## RhPt3Ge4 (space group #6)
r²SCAN results
resistivity times mean free path along worst axis: 23.3 ×10⁻¹⁶ Ω m²

## Ti3Cu2Au (space group #99)
r²SCAN results
resistivity times mean free path along worst axis: 45.9 ×10⁻¹⁶ Ω m²

## Ca2RhPd3As4 (space group #115)
r²SCAN results
resistivity times mean free path along worst axis: 30.5 ×10⁻¹⁶ Ω m²

## HfGaGe (space group #63)
r²SCAN results
resistivity times mean free path along worst axis: 20.0 ×10⁻¹⁶ Ω m²